ordered GaP0.25As0.25Sb0.5 [#1], +2.25% uniaxial strain along [100] | PET-OMat-S (machine-learned potential) | volume 26.3 A^3/atom
titanium disulphide [#164], on the lattice of TiSe2 | rev-vdW-DF2 | theoretical E_g^dir 0.473 eV
ordered Ga0.5Al0.5As0.5Sb0.5 [#160], at 2 GPa | PBE0@PBE | theoretical E_g^dir 1.627 eV
Fe4CoPt3 [I4/mmm], +1.2% biaxial strain in the (001) plane | EAM (force field) | volume 12.3 A^3/atom
ZrWN2 [#123] | DFT-PBE | near-Fermi-level density of states (DOS, window half-width ≈ 0.2 eV) 0.504 states/eV per atom | average Fermi velocity 6.210 10⁵ m/s
Mo3AlC2 [P63/mmc] | DFT-PBE (remark: doubtful: it includes the strain energy of another functional's geometry) | formation energy from the elements -0.08 eV per atom
4H-carborundum, -1% uniaxial strain along [0001] | DFT-PBEsol | mean lateral strain ε_lat 0.097 %
Y4Sb2Se3 [#215] | PET-OMat-S+D3(BJ) (machine-learned potential) | volume 35.2 A^3/atom